First-principles data

Compound  Space group  Functional  Remark  Enthalpy of mixing ΔH_mix from the F-43m end members CuI and CuBr [meV per atom]
cubic ordered CuI0.25Br0.75  P-43m  DFT-LDA  doubtful: it includes the strain energy of another functional's geometry  9.301